Computed values

PBEsol run on Cs3TcO4 (I-42m) (remark: doubtful) finished: hole effective mass (harmonic mean over directions) = 3.593 m₀
r2SCAN run on GaO (gallium oxide) (#44) finished: hole effective mass (harmonic mean over directions) = 0.560 m₀, G_Hill = 43.96 GPa, modulus of elasticity (Hill average) = 109.8 GPa, ν (Hill average) = 0.249, polycrystalline longitudinal sound velocity = 5.335 km s⁻¹